Computed values

With r2SCAN+rVV10, we obtain for a Si dangling bond (backed by three O) near the interface of nitrided SiO2 on Si(110) (6.1 Å into the amorphous SiO2 from interface 1, total charge 0, reaction: Si• + H2 → Si-H + H) (remark: one path at one site in one model; the same calculation in HSE06 missed its lab check) an activation energy of the forward reaction of 0.46 eV, a reverse reaction barrier of 0.07 eV and a ΔE = E_final − E_initial of 0.39 eV.